Simulation summary

| formula | symmetry | method | net magnetic moment μ [Bohr magnetons per atom] |
|---|---|---|---|
| BiF3 | Fm-3m | r2SCAN | 0.0 |
| V2MnO6 | P2_1/c | r2SCAN+U | 0.6 |
| Li2Fe4MoO8 | C2/m | r2SCAN+U | 1.1 |
| PbBr2 | P2_1/c | HSEsol | 0.0 |
| MnCu2O5 | Cc | r2SCAN+U | 0.0 |
| K5CuSb2 | R-3m | PBE | 0.0 |
| Cu2BaO2F2 | I4_1 | r2SCAN | 0.0 |
| Gd3C2Cl3 | P2_1/m | PBE | 0.0 |
| InLi3 | Fm-3m | PBE | 0.0 |
| Hf3Se2S4 | P-3m1 | r2SCAN+rVV10 | 0.0 |
| Pd4Sn | I4/m | PBE | 0.0 |
| LuCu3O4 | Pm-3n | r2SCAN | 0.0 |